rev-vdW-DF2 predicts that H2O* + I* → HI* + OH* over the Al-terminated γ-TiAl (110) surface has an oxygen-hydrogen distance in the activated complex (bond being broken) of 1.43 Å, a d(H–I) at the transition state for the incipient bond of 1.80 Å, a magnitude of the TS imaginary frequency with the slab atoms held fixed of 388 1/cm, a Bader charge on the adsorbate in the transition state (net) of -0.93 e and an E_ZPE(TS) − E_ZPE(IS) of -0.15 eV.

r²SCAN+rVV10 predicts that the reaction Hf(NEtMe)4 → Hf(NEtMe)3* + NEtMe* (Hf(NEtMe)4 = tetrakis(ethylmethylamido)hafnium) at a full inhibitor layer of trimethoxy(propyl)silane (bound by Si(nPr)(OMe)3 → SiC5H13O2* + CH2O* + ½ H2; 2.0 per nm²) on clean W(110) surface (1.48 nm² cell) (remark: not checked against measurements; from a constrained structure, not a true saddle; the inhibitors move aside, over an unknown barrier) has a ΔE‡ relative to the separated reactants of 3.25 eV, an activation energy Ea referenced to the adsorbed state of 4.24 eV and a shift of the transition-state energy by the inhibitor, inhibited less uninhibited surface, each at its best site of 6.52 eV.

PBEsol on r²SCAN+rVV10 geometries predicts that a free-standing (-111) film of 5 cation layers cut from monoclinic (P21/c) Hf0.5Zr0.5O2 (Hf and Zr in alternate planes, with 2 × (O replaced by 2 F) on each face per 44 Å² cell) (remark: not checked against measurements) has a γ_surf (mean of both faces, relative to the crystal and free HF and H2O at 0 K) of -0.23 J m-2, a total energy referenced to the monoclinic (P21/c) bulk crystal and isolated HF and H2O at T = 0 K of -63.0 meV per cation, a reaction energy relative to the bare film per O replaced by 2 F, consuming HF and releasing H2O (negative if favorable) of -1.861 eV and a magnitude of the vacuum-level step across the film of 0.80 eV.

r²SCAN+rVV10 gives Al0.75Sc0.25N (wurtzite), Mg content 8.33% and Zr content 8.33% of cation sites (stress-free, one quasi-random Al28Sc12Zr4Mg4N48 cell) a c-axis longitudinal acoustic velocity with piezoelectric stiffening of 8.37 km/s.